Simulation summary

At the DFT-HSE06 level, the point defect Cr_Ga in wurtzite gallium nitride (charge 0, spin 3/2, about C1 symmetry, nucleus: Ga with 4 N at 1.94 to 1.96 Å, 3.16 Å from the atom with the most spin) shows a quadrupole coupling eQVzz/h of ⁶⁹Ga of 4.79 MHz, a field-gradient asymmetry η of 0.13, a net spin on the atom (in its Voronoi cell) of 0.004 electrons, a net s spin on the atom (in its PAW sphere) of 0.003 electrons and a net p spin on the atom (in its PAW sphere) of 0.003 electrons.